Within B3LYP-D4/C-PCM, the first intermediate in the aqueous cleavage of the B-O bond of BF2-OSi(OH)3 (a cluster model of borosilicate glass) by HO2⁻ (keeping its O-O bond) (3 further explicit waters, etchant at 1 mol/L, associative path; at this point: adduct) is found to have a B-O distance (bond to the leaving group) of 1.438 Å.